Simulation summary

At the r2SCAN+SOC level, CuPd2Sn4 (R-3m, rhombohedral) (+1.8% shear strain between [0001] and [1-100]) shows a near-Fermi-level density of states (DOS, window half-width ≈ 0.2 eV) of 0.350 states/eV per atom.
At the WC level, Pd2GeSi (P4mm) shows a near-Fermi-level density of states (DOS, window half-width ≈ 0.2 eV) of 0.254 states/eV per atom.